Computed values

With r²SCAN+U and HSE06, we obtain for FeScF₆ in R3̄ an ωLO,max of 678 1/cm.